| Crystal | Space group | Method | Result |
|---|---|---|---|
| MoNi4Pt3 | I4/mmm | r2SCAN meta-GGA | interband part of Im ε(ω) at a photon energy of 0.5 eV 132; interband part of Im ε(ω) at a photon energy of 0.75 eV 108; interband part of Im ε(ω) at a photon energy of 1 eV 78; interband part of Im ε(ω) at a photon energy of 1.25 eV 62; interband part of Im ε(ω) at a photon energy of 1.5 eV 47; interband part of Im ε(ω) at a photon energy of 2 eV 32 |
| Ca2PdCu3Ge4 | P-4m2 | r2SCAN meta-GGA | interband part of Im ε(ω) at a photon energy of 3 eV 7.2; interband part of Im ε(ω) at a photon energy of 5 eV 7.8 |
| Sc6CuIn2 | P-62m, no. 189 | r2SCAN meta-GGA | interband part of Im ε(ω) at a photon energy of 3 eV 8.9; interband part of Im ε(ω) at a photon energy of 5 eV 5.3 |
| ZnMn4S8 | F-43m, no. 216 | r2SCAN meta-GGA | interband part of Im ε(ω) at a photon energy of 3 eV 8.0; interband part of Im ε(ω) at a photon energy of 5 eV 5.7 |
| YPd5In2 | I4/mmm | r2SCAN meta-GGA | interband part of Im ε(ω) at a photon energy of 0.5 eV 44; interband part of Im ε(ω) at a photon energy of 0.75 eV 39; interband part of Im ε(ω) at a photon energy of 1 eV 30; interband part of Im ε(ω) at a photon energy of 1.25 eV 27; interband part of Im ε(ω) at a photon energy of 1.5 eV 19; interband part of Im ε(ω) at a photon energy of 2 eV 20 |
| YRu4P3 | P4/mmm, no. 123 | r2SCAN meta-GGA | interband part of Im ε(ω) at a photon energy of 0.5 eV 78; interband part of Im ε(ω) at a photon energy of 0.75 eV 49; interband part of Im ε(ω) at a photon energy of 1 eV 26; interband part of Im ε(ω) at a photon energy of 1.25 eV 14; interband part of Im ε(ω) at a photon energy of 1.5 eV 12; interband part of Im ε(ω) at a photon energy of 2 eV 13 |
| Sc3TaAl8 | R3m, no. 160 | r2SCAN meta-GGA | interband part of Im ε(ω) at a photon energy of 3 eV 15; interband part of Im ε(ω) at a photon energy of 5 eV 11 |
| Y4ZrAs5 | I4/m, no. 87 | r2SCAN meta-GGA | interband part of Im ε(ω) at a photon energy of 0.5 eV 7.1; interband part of Im ε(ω) at a photon energy of 0.75 eV 3.4; interband part of Im ε(ω) at a photon energy of 1 eV 4.3; interband part of Im ε(ω) at a photon energy of 1.25 eV 6.4; interband part of Im ε(ω) at a photon energy of 1.5 eV 6.9; interband part of Im ε(ω) at a photon energy of 2 eV 10 |
| Nb2PdS5 | C2/m, no. 12 | r2SCAN meta-GGA | interband part of Im ε(ω) at a photon energy of 0.5 eV 14; interband part of Im ε(ω) at a photon energy of 0.75 eV 25; interband part of Im ε(ω) at a photon energy of 1 eV 13; interband part of Im ε(ω) at a photon energy of 1.25 eV 7.7; interband part of Im ε(ω) at a photon energy of 1.5 eV 6.2; interband part of Im ε(ω) at a photon energy of 2 eV 5.9 |
| FeNi2 | I41/amd | r2SCAN meta-GGA | interband part of Im ε(ω) at a photon energy of 3 eV 16; interband part of Im ε(ω) at a photon energy of 5 eV 4.8 |
| ordered In0.25Ga0.75 | Fm-3m, no. 225 | r2SCAN meta-GGA | interband part of Im ε(ω) at a photon energy of 0.5 eV 128; interband part of Im ε(ω) at a photon energy of 0.75 eV 57; interband part of Im ε(ω) at a photon energy of 1 eV 79; interband part of Im ε(ω) at a photon energy of 1.25 eV 68; interband part of Im ε(ω) at a photon energy of 1.5 eV 32; interband part of Im ε(ω) at a photon energy of 2 eV 11 |
| Nb2Ga5 | P4/mbm, no. 127 | r2SCAN meta-GGA | interband part of Im ε(ω) at a photon energy of 3 eV 17; interband part of Im ε(ω) at a photon energy of 5 eV 13 |